Within hybrid DFT (HSE06), cubic SnNi2Ti [#225] is found to have a N(E) within ~0.4 eV of E_F of 0.391 states/eV per atom. MgCr3VS8 [R3m] was studied in DFT (r2SCAN), where its calculated largest gap near E_F equals 0.688 eV and its calculated gap between the highest occupied and lowest unoccupied levels equals 0.688 eV.